Calculated properties

When Be$_{3}$NiMn$_{2}$ (P6$_{3}$/mmc) is calculated with DFT (PBE), the net magnetization is 0.00 μB/atom.
We ran r2SCAN meta-GGA on TeO$_{2}$ (P6$_{2}$) and found that its enthalpy of formation is -0.96 eV/atom. In experiments on TeO2 (P41212), the formation enthalpy is -77.1 kcal/mol (298 K).
When V$_{2}$KH$_{7}$ (Amm2) is calculated with r2SCAN meta-GGA, the enthalpy of formation is -0.25 eV/atom.
We ran r2SCAN+rVV10 on RaCl$_{2}$ (Fm$\bar{3}$m) and found that its net magnetization is 0.00 μB/atom.
We ran r2SCAN meta-GGA on Ir$_{5}$Gd (P6/mmm) and found that its maximum atomic magnetic moment μ$_{max}$ is 7.03 μ_B, its magnetization is 0.77 T, its Fermi-level spin polarization magnitude is 7 % and its energy change from FM to the most stable non-FM ordering is 1 meV per magnetic atom.
We ran r2SCAN+rVV10 on Zn$_{3}$SiAs$_{2}$Te$_{2}$ (P$\bar{4}$m2) and found that its average volume per atom is 24.5 Å³/atom.
When AlMg$_{2}$BiO$_{6}$ (R3) is calculated with r2SCAN meta-GGA, the modulus of rigidity (G) is 90 GPa and the modulus of elasticity is 227 GPa.
When AuYBa$_{2}$O$_{4}$ (P4/mmm) is calculated with r2SCAN meta-GGA, the average volume per atom is 20.0 Å³/atom.